Task: estimate the HSE06 + Boltzmann transport with a constant mean free path result for Ge4Y5 in Cmce, No. 64 (r²SCAN geometry, b < c < a setting) (remark: the same calculation in r2SCAN missed its lab check; so anisotropic that a polycrystal's value can lie far from the mean).
Answer: ordinary weak-field Hall coefficient at 295 K (negative if electron-like) (field along a) 13.3 ×10⁻¹⁰ m³/C, ordinary weak-field Hall coefficient at 295 K (negative if electron-like) (field along b) 5.95 ×10⁻¹⁰ m³/C, ordinary weak-field Hall coefficient at 295 K (negative if electron-like) (field along c) 0.588 ×10⁻¹⁰ m³/C and ordinary weak-field Hall coefficient at 295 K (negative if electron-like) (averaged over directions) 6.60 ×10⁻¹⁰ m³/C

Q: What does HSE06 + Boltzmann transport with a constant relaxation time give for pyrite-type AuSb2 (r²SCAN geometry) (remark: the same calculation in r2SCAN missed its lab check on Hall coefficients for a constant mean free path)?
A: The ordinary weak-field Hall coefficient at 295 K (negative if electron-like) is -2.67 ×10⁻¹⁰ m³/C.

Task: estimate the r2SCAN + Boltzmann transport with electron-phonon scattering result for fluorite-type H2Lu in Fm-3m, No. 225 (remark: this method missed its lab check on Hall coefficients for a constant mean free path).
Answer: ordinary weak-field Hall coefficient at 295 K (negative if electron-like) 0.115 ×10⁻¹⁰ m³/C and phonon-limited Hall mobility at 295 K 0.85 cm²/(V s)

Q: What does PBEsol + Boltzmann transport with a constant relaxation time give for O4Pd3Sr in Pm-3n, No. 223 (r²SCAN geometry) (remark: the same calculation in r2SCAN missed its lab check on Hall coefficients for a constant mean free path; it has a gap, or nearly one, in some functional, so may be no metal)?
A: The ordinary weak-field Hall coefficient at 295 K (negative if electron-like) is 20.4 ×10⁻¹⁰ m³/C.

Q: What does PBEsol + Boltzmann transport with a constant mean free path give for LiPd2Tl in I4/mmm, No. 139 (r²SCAN geometry) (remark: the same calculation in r2SCAN missed its lab check; the mean Hall coefficient's sign depends on the scattering that is assumed; so anisotropic that a polycrystal's value can lie far from the mean)?
A: The ordinary weak-field Hall coefficient at 295 K (negative if electron-like) (field along a) is -0.826 ×10⁻¹⁰ m³/C, the ordinary weak-field Hall coefficient at 295 K (negative if electron-like) (field along c) is 1.97 ×10⁻¹⁰ m³/C and the ordinary weak-field Hall coefficient at 295 K (negative if electron-like) (averaged over directions) is 0.104 ×10⁻¹⁰ m³/C.

Task: estimate the r2SCAN + Boltzmann transport with a constant relaxation time result for Ba2Pd in Pnma, No. 62 (r²SCAN meta-GGA geometry, axes labelled c, a, b from longest to shortest) (remark: this method missed its lab check on Hall coefficients for a constant mean free path; so anisotropic that a polycrystal's value can lie far from the mean).
Answer: ordinary weak-field Hall coefficient at 295 K (negative if electron-like) (field along a) 27.1 ×10⁻¹⁰ m³/C, ordinary weak-field Hall coefficient at 295 K (negative if electron-like) (field along b) 9.65 ×10⁻¹⁰ m³/C, ordinary weak-field Hall coefficient at 295 K (negative if electron-like) (field along c) 7.93 ×10⁻¹⁰ m³/C and ordinary weak-field Hall coefficient at 295 K (negative if electron-like) (averaged over directions) 14.9 ×10⁻¹⁰ m³/C

Task: estimate the LAK + Boltzmann transport with a constant mean free path result for AlGeY in Cmcm, No. 63 (after r2SCAN structural relaxation, unit cell with a < c < b) (remark: the same calculation in r2SCAN missed its lab check; a component's sign depends on the scattering that is assumed; so anisotropic that a polycrystal's value can lie far from the mean).
Answer: ordinary weak-field Hall coefficient at 295 K (negative if electron-like) (field along a) 0.850 ×10⁻¹⁰ m³/C, ordinary weak-field Hall coefficient at 295 K (negative if electron-like) (field along b) 0.333 ×10⁻¹⁰ m³/C, ordinary weak-field Hall coefficient at 295 K (negative if electron-like) (field along c) 10.8 ×10⁻¹⁰ m³/C and ordinary weak-field Hall coefficient at 295 K (negative if electron-like) (averaged over directions) 4.00 ×10⁻¹⁰ m³/C

Task: estimate the r2SCAN+SOC + Boltzmann transport with a constant mean free path result for La2RhIn8 in P4/mmm (r2SCAN structure) (remark: the same calculation in r2SCAN missed its lab check; so anisotropic that a polycrystal's value can lie far from the mean).
Answer: ordinary weak-field Hall coefficient at 295 K (negative if electron-like) (field along a) -3.35 ×10⁻¹⁰ m³/C, ordinary weak-field Hall coefficient at 295 K (negative if electron-like) (field along c) -5.33 ×10⁻¹⁰ m³/C and ordinary weak-field Hall coefficient at 295 K (negative if electron-like) (averaged over directions) -4.01 ×10⁻¹⁰ m³/C

Q: What does r2SCAN + Boltzmann transport with a constant mean free path give for Ga9Lu3Pd2 in Immm, No. 71 (r2SCAN-optimized geometry with lattice parameters a < b < c) (remark: this method missed its lab check; a component's sign depends on the scattering that is assumed; the bands' parts of the mean Hall coefficient nearly cancel, so unequal scattering could change even its sign)?
A: The ordinary weak-field Hall coefficient at 295 K (negative if electron-like) (field along a) is 5.09 ×10⁻¹⁰ m³/C, the ordinary weak-field Hall coefficient at 295 K (negative if electron-like) (field along b) is -2.19 ×10⁻¹⁰ m³/C, the ordinary weak-field Hall coefficient at 295 K (negative if electron-like) (field along c) is 0.554 ×10⁻¹⁰ m³/C and the ordinary weak-field Hall coefficient at 295 K (negative if electron-like) (averaged over directions) is 1.15 ×10⁻¹⁰ m³/C.

Q: What does LAK + Boltzmann transport with a constant mean free path give for LuRu2Si2 in I4/mmm, No. 139 (r²SCAN geometry) (remark: the same calculation in r2SCAN missed its lab check)?
A: The ordinary weak-field Hall coefficient at 295 K (negative if electron-like) (field along a) is 1.78 ×10⁻¹⁰ m³/C, the ordinary weak-field Hall coefficient at 295 K (negative if electron-like) (field along c) is 1.12 ×10⁻¹⁰ m³/C and the ordinary weak-field Hall coefficient at 295 K (negative if electron-like) (averaged over directions) is 1.56 ×10⁻¹⁰ m³/C.

Task: estimate the HSE06 + Boltzmann transport with a constant relaxation time result for orthorhombic Ni3Sn2 (r²SCAN meta-GGA geometry, axes labelled c, a, b from longest to shortest) (remark: the same calculation in r2SCAN missed its lab check on Hall coefficients for a constant mean free path).
Answer: ordinary weak-field Hall coefficient at 295 K (negative if electron-like) (field along a) 0.939 ×10⁻¹⁰ m³/C, ordinary weak-field Hall coefficient at 295 K (negative if electron-like) (field along b) 2.05 ×10⁻¹⁰ m³/C, ordinary weak-field Hall coefficient at 295 K (negative if electron-like) (field along c) -0.904 ×10⁻¹⁰ m³/C and ordinary weak-field Hall coefficient at 295 K (negative if electron-like) (averaged over directions) 0.695 ×10⁻¹⁰ m³/C

Task: estimate the r2SCAN + Boltzmann transport with a constant mean free path result for CoLaSi3 in I4mm, No. 107 (r²SCAN geometry) (remark: this method missed its lab check; the bands' parts of the mean Hall coefficient nearly cancel, so unequal scattering could change even its sign).
Answer: ordinary weak-field Hall coefficient at 295 K (negative if electron-like) (field along a) 0.791 ×10⁻¹⁰ m³/C, ordinary weak-field Hall coefficient at 295 K (negative if electron-like) (field along c) 0.697 ×10⁻¹⁰ m³/C and ordinary weak-field Hall coefficient at 295 K (negative if electron-like) (averaged over directions) 0.760 ×10⁻¹⁰ m³/C

Q: What does PBEsol + Boltzmann transport with a constant mean free path give for HfOsP in P-62m (r2SCAN structure) (remark: the same calculation in r2SCAN missed its lab check; a component's sign depends on the scattering that is assumed; so anisotropic that a polycrystal's value can lie far from the mean)?
A: The ordinary weak-field Hall coefficient at 295 K (negative if electron-like) (field along a) is 0.949 ×10⁻¹⁰ m³/C, the ordinary weak-field Hall coefficient at 295 K (negative if electron-like) (field along c) is 14.5 ×10⁻¹⁰ m³/C and the ordinary weak-field Hall coefficient at 295 K (negative if electron-like) (averaged over directions) is 5.46 ×10⁻¹⁰ m³/C.

Task: estimate the r2SCAN + Boltzmann transport with a constant mean free path result for ZrAl3-type MgPd3 (r²SCAN geometry) (remark: this method missed its lab check; the mean Hall coefficient's sign depends on the scattering that is assumed; the bands' parts of the mean Hall coefficient nearly cancel, so unequal scattering could change even its sign).
Answer: ordinary weak-field Hall coefficient at 295 K (negative if electron-like) (field along a) 1.28 ×10⁻¹⁰ m³/C, ordinary weak-field Hall coefficient at 295 K (negative if electron-like) (field along c) -0.678 ×10⁻¹⁰ m³/C and ordinary weak-field Hall coefficient at 295 K (negative if electron-like) (averaged over directions) 0.626 ×10⁻¹⁰ m³/C

Q: What does r2SCAN + Boltzmann transport with a constant relaxation time give for rock-salt ScSe in Fm-3m, No. 225 (r²SCAN geometry) (remark: this method missed its lab check on Hall coefficients for a constant mean free path; the lattice has imaginary phonons at 295 K in one or more functionals)?
A: The ordinary weak-field Hall coefficient at 295 K (negative if electron-like) is -2.00 ×10⁻¹⁰ m³/C.

Q: What does r2SCAN+SOC + Boltzmann transport with a constant relaxation time give for AlY2 in Pnma, No. 62 (r²SCAN meta-GGA geometry, axes labelled c, a, b from longest to shortest) (remark: the same calculation in r2SCAN missed its lab check on Hall coefficients for a constant mean free path)?
A: The ordinary weak-field Hall coefficient at 295 K (negative if electron-like) (field along a) is 0.554 ×10⁻¹⁰ m³/C, the ordinary weak-field Hall coefficient at 295 K (negative if electron-like) (field along b) is 1.63 ×10⁻¹⁰ m³/C, the ordinary weak-field Hall coefficient at 295 K (negative if electron-like) (field along c) is -9.61 ×10⁻¹⁰ m³/C and the ordinary weak-field Hall coefficient at 295 K (negative if electron-like) (averaged over directions) is -2.47 ×10⁻¹⁰ m³/C.